Simulation summary

amorphous phase of In-Ga-Zn-O with 1:4:1 cation stoichiometry, O atom (neighbours Ga at 1.82 Å (which has 4 O), Ga at 1.87 Å (5 O), Ga at 2.03 Å (5 O); 2.81 Å from the defect) at an O vacancy (charge 0; the missing O was bonded to 1 In and 2 Ga; nearest metals Ga at 1.8 Å, In at 1.8 Å, Ga at 2.6 Å, Ga at 3.3 Å and Ga at 3.3 Å) by r²SCAN (remark: not checked against measurements; a learned potential made the glass; with the core hole its sign may differ) -> initial-state O 1s binding-energy shift (relative to its element's mean in the defect-free film) -0.41 eV, initial-state O 1s binding-energy shift (relative to the same atom without the defect) 0.24 eV
a-InZnO (In:Zn = 1:5), O atom (bonded to 1 In and 3 Zn; 3.42 Å from the defect) at an O vacancy (charge +2; the missing O was bonded to 1 In and 3 Zn; nearest metals Zn at 2.0 Å, Zn at 2.2 Å, Zn at 2.5 Å, In at 2.6 Å and In at 3.3 Å) by r²SCAN (remark: not checked against measurements; a learned potential made the glass; without the cell's charged background, about 0.2 eV higher per unit of positive charge; with the core hole its sign may differ) -> initial-state O 1s binding-energy shift (relative to its element's mean in the defect-free film) 0.23 eV, initial-state O 1s binding-energy shift (relative to the same atom without the defect) 0.23 eV
amorphous In-Ga-Zn oxide (In:Ga:Zn = 3:2:1), O atom (bonded to 1 Ga and 2 Zn; 3.09 Å from the defect) at an O vacancy (charge +2; the missing O was bonded to 3 In and 1 Zn; nearest metals In at 2.3 Å, In at 2.3 Å, Zn at 2.5 Å, In at 2.5 Å and Ga at 3.4 Å) by r²SCAN (remark: not checked against measurements; a learned potential made the glass; includes a lasting rearrangement of the glass; without the cell's charged background, about 0.2 eV higher per unit of positive charge; with the core hole its sign may differ) -> initial-state O 1s binding-energy shift (relative to its element's mean in the defect-free film) 0.06 eV, initial-state O 1s binding-energy shift (relative to the same atom without the defect) 0.26 eV
a-GaZnO (Ga:Zn = 1:1), O atom (bonded to 3 Ga and 1 Zn; to 2 Ga and 1 Zn without the defect; 2.85 Å from the defect) at an O vacancy (charge 0; the missing O was bonded to 2 Ga and 1 Zn; nearest metals Ga at 1.5 Å, Ga at 1.6 Å, Zn at 2.3 Å, Zn at 3.3 Å and Ga at 3.6 Å) by r²SCAN (remark: not checked against measurements; a learned potential made the glass; with the core hole its sign may differ) -> initial-state O 1s binding-energy shift (relative to its element's mean in the defect-free film) 0.55 eV, initial-state O 1s binding-energy shift (relative to the same atom without the defect) 0.04 eV